Calculated properties

copper tin iridium sulfide (CuSnIrS4) (Imma), p-type carriers by r²SCAN with spin–orbit coupling (remark: The undoped crystal's own electrons and holes change the coefficient by 10 μV/K or more up to 10¹⁹ per cm³ at 900 K, and the second set's often at heavier doping and lower temperature too. Those values hang on the gap, and on giving electrons and holes the same relaxation time. r2SCAN usually makes a gap too narrow. HSE06 gives these bands a gap of 1.54 eV) → peak thermoelectric power factor per relaxation time at 300 K 13 ×10¹⁰ W/(m K² s), peak thermoelectric power factor per relaxation time at 600 K 22 ×10¹⁰ W/(m K² s), peak thermoelectric power factor per relaxation time at 900 K 26 ×10¹⁰ W/(m K² s)
SrGeV2O8 (C2/c), p-type carriers by HSE06 with spin–orbit coupling → peak thermoelectric power factor per relaxation time at 300 K 10 ×10¹⁰ W/(m K² s), peak thermoelectric power factor per relaxation time at 600 K 16 ×10¹⁰ W/(m K² s), peak thermoelectric power factor per relaxation time at 900 K 18 ×10¹⁰ W/(m K² s)
ZnBa2Si2O7 (C2/c), p-type carriers by HSE06 with spin–orbit coupling → peak thermoelectric power factor per relaxation time at 300 K 10 ×10¹⁰ W/(m K² s), peak thermoelectric power factor per relaxation time at 600 K 16 ×10¹⁰ W/(m K² s), peak thermoelectric power factor per relaxation time at 900 K 16 ×10¹⁰ W/(m K² s)
rubidium copper oxide (Rb3CuO2) (P2_1/c), n-type carriers by r²SCAN with spin–orbit coupling → peak thermoelectric power factor per relaxation time at 300 K 3.6 ×10¹⁰ W/(m K² s), peak thermoelectric power factor per relaxation time at 600 K 10 ×10¹⁰ W/(m K² s), peak thermoelectric power factor per relaxation time at 900 K 17 ×10¹⁰ W/(m K² s)